r²SCAN run on SrRuO3 (space group I4/mcm) finished: lowest q = 0 optical phonon frequency ν_opt (minus sign if imaginary) = -86.85 cm⁻¹